Computed values

With r2SCAN with HSE06 band edges, we obtain for Va_{Zn} in ZnP₂S₆ (C2/c, No. 15) (remark: further charges may be stable) a (2+/0) transition level above the valence band of 0.72 eV, a (2+/0) transition level below the conduction band of 2.33 eV, a (0/2-) transition level above the valence band of 1.23 eV and a (0/2-) transition level below the conduction band of 1.82 eV.
With r2SCAN+rVV10 with HSE06 band edges, we obtain for Va_{Te} in Cu₂InAlTe₄ (I4̄, No. 82) a (0/2-) transition level above the valence band of 1.16 eV and a (0/2-) transition level below the conduction band of 0.39 eV.
Calculations on In_{Cd} in wurtzite-stannite copper cadmium germanium sulfide (Pmn2₁, No. 31) with HSE06 hybrid DFT yield a (1+/0) donor level above the valence band of 1.62 eV, a (1+/0) donor level below the conduction band of 0.05 eV, a (0/1-) acceptor level above the valence band of 1.66 eV and a (0/1-) acceptor level below the conduction band of 0.02 eV.
With r2SCAN with HSE06 band edges, we obtain for O_{As} in chalcopyrite magnesium germanium arsenide a (1+/0) donor level above the valence band of 0.02 eV, a (1+/0) donor level below the conduction band of 1.49 eV, a (0/1-) acceptor level above the valence band of 0.71 eV and a (0/1-) acceptor level below the conduction band of 0.80 eV.
With HSE06 hybrid DFT, we obtain for Pr_{Na} in Na₁₄Mg₂Te₉ (P3̄, No. 147) (6g (0.02, 0.35, 0.09)) (remark: further charges may be stable; 4f levels left out) a (2+/1+) double donor level above the valence band of 2.13 eV, a (2+/1+) double donor level below the conduction band of 0.90 eV, a (1+/0) donor level above the valence band of 2.94 eV and a (1+/0) donor level below the conduction band of 0.09 eV.
Calculations on Va_{O} in NaCaSiO₃(OH) (P2₁, No. 4) (2a site at (0.29, 0.69, 0.29)) with HSE06 hybrid DFT (remark: further charges may be stable) yield a (2+/0) transition level above the valence band of 2.26 eV and a (2+/0) transition level below the conduction band of 4.03 eV.
With r2SCAN with HSE06 band edges, we obtain for Li_{Zn} in Zn₂SeS (P4̄m2, No. 115) (remark: further charges may be stable) a (0/1-) acceptor level above the valence band of 0.40 eV and a (0/1-) acceptor level below the conduction band of 2.36 eV.
With HSE06 hybrid DFT, we obtain for Va_{Si} in Cu₂CdSiTeSe₃ (Cm, No. 8) a (2+/1+) double donor level above the valence band of 0.60 eV, a (2+/1+) double donor level below the conduction band of 0.78 eV, a (1-/2-) double acceptor level above the valence band of 0.82 eV and a (1-/2-) double acceptor level below the conduction band of 0.55 eV.
Calculations on Mg vacancy in MgCdO2 (R3m) with HSE06 hybrid DFT yield a (1-/2-) double acceptor level above the valence band of 1.35 eV and a (1-/2-) double acceptor level below the conduction band of 0.82 eV.
With HSE06 hybrid DFT, we obtain for the (N_{O}–Si_{Zr}) defect complex in m-zirconia (remark: N_O–Si_Zr(+4) has rearranged away from the named sites) a (4+/3+) transition level above the valence band of 1.29 eV and a (4+/3+) transition level below the conduction band of 3.92 eV.
Calculations on Zr_{Sc} in delafossite AgScO₂ (R3̄m, No. 166) with r2SCAN with HSE06 band edges (remark: further charges may be stable) yield a (1+/1-) transition level above the valence band of 3.19 eV and a (1+/1-) transition level below the conduction band of 0.33 eV.
With HSE06 hybrid DFT, we obtain for Va_{O} in Ba₂WO₃F₄ (Cc, No. 9) (4a site at (0.06, 0.41, 0.18)) (remark: further charges may be stable) a (2+/1+) double donor level above the valence band of 3.52 eV, a (2+/1+) double donor level below the conduction band of 1.78 eV, a (1+/0) donor level above the valence band of 4.90 eV and a (1+/0) donor level below the conduction band of 0.39 eV.